Simulation summary

H2MnO2, neutral vacancy on the Mn sublattice (V_Mn) in a sheet, supercell of 35 atoms by DFT-HSE06 (remark: not the ground state) => electron affinity χ 2.1 eV